compound  space group  method  result  experiment
perovskite europium titanate  Pm-3m  PBE+D3  site-resolved spin magnetic moment of Eu 6.62 μB  -
LiEuPSe4  Ama2  vdW-DF3-opt2  site-resolved spin magnetic moment of Eu 6.73 μB  -
EuGa2Se4  Fddd  PBE0  site-resolved spin magnetic moment of Eu 6.95 μB  -
KEuGeS4  P2_1  HSE06+D3  site-resolved spin magnetic moment of Eu 6.12 μB  -
KEuPSe4  P2_1/m  HSE06+D3  site-resolved spin magnetic moment of Eu 6.91 μB  -
double perovskite Ba2EuSbO6  -  revPBE+D3  site-resolved spin magnetic moment of Eu 5.93 μB  -
EuZn2P2  P-3m1  LDA  site-resolved spin magnetic moment of Eu 6.65 μB  -
EuCdGeSe4  Ama2  revPBE  site-resolved spin magnetic moment of Eu 6.84 μB  -
EuMnO3  Pnma  HSE06  site-resolved spin magnetic moment of Eu 5.88 μB; site-resolved spin magnetic moment of Mn 3.29 μB  -
EuBiW2O9  Pnma  PBE0  site-resolved spin magnetic moment of Eu 5.89 μB  -
EuSe2  I4/mcm  revPBE  site-resolved spin magnetic moment of Eu 6.77 μB  -
EuF2 (europium(II) fluoride)  Fm-3m  B3LYP  site-resolved spin magnetic moment of Eu 6.81 μB  -
EuIr2Si2  I4/mmm  vdW-DF3-opt2  site-resolved spin magnetic moment of Eu 6.60 μB  -
EuMg2Sb2  P-3m1  r²SCAN+rVV10  site-resolved spin magnetic moment of Eu 6.92 μB  -
K2EuSiSe5  P21/c  HSE06+D3  site-resolved spin magnetic moment of Eu 6.91 μB  -
EuF3  Pnma  LDA  site-resolved spin magnetic moment of Eu 5.88 μB  -
BaEu2ZnO5  Pnma  BLYP  site-resolved spin magnetic moment of Eu 6.04 μB  -
EuCdGeS4  Ama2  rev-vdW-DF2  site-resolved spin magnetic moment of Eu 6.74 μB  -
EuWO4  I41/a  revPBE  site-resolved spin magnetic moment of Eu 6.69 μB; site-resolved spin magnetic moment of W 0.05 μB  -
EuCd2P2  P-3m1  vdW-DF-cx  site-resolved spin magnetic moment of Eu 6.73 μB  -
monazite europium phosphate  -  vdW-DF2  site-resolved spin magnetic moment of Eu 6.11 μB  -
Eu2ZnGe2OS6  P-42_1m  BEEF-vdW  site-resolved spin magnetic moment of Eu 6.81 μB  -
europium iron garnet (Eu3Fe5O12)  -  HSEsol  site-resolved spin magnetic moment of Eu 5.91 μB; site-resolved spin magnetic moment of Fe 3.99 μB  -
EuPd2Si2  I4/mmm  PBE+D3  site-resolved spin magnetic moment of Eu 6.61 μB  -
Eu (europium)  Im-3m  HSE06+D3  site-resolved spin magnetic moment of Eu 7.26 μB  Eu (bcc, Im-3m): ordered moment 5.9 μB (for Eu, neutron diffraction)
Eu9MgB20O41S2  P6_3/m  BLYP  site-resolved spin magnetic moment of Eu 6.36 μB  -
EuAuSb  P63/mmc  RPBE  site-resolved spin magnetic moment of Eu 6.88 μB  -
EuB6 (europium hexaboride)  Pm-3m  vdW-DF2  site-resolved spin magnetic moment of Eu 6.71 μB  -
Li2EuGeS4  I-42m  vdW-DF-cx  site-resolved spin magnetic moment of Eu 6.78 μB  -
Eu3Sb4S9  Pnma  r²SCAN+rVV10  site-resolved spin magnetic moment of Eu 6.78 μB  -
rock-salt europium monoxide  -  HSE06+D3  site-resolved spin magnetic moment of Eu 6.75 μB  ordered moment 6.9 μB (rock salt, for Eu)
KEuSiS4  P2_1  r²SCAN+D4  site-resolved spin magnetic moment of Eu 6.35 μB  -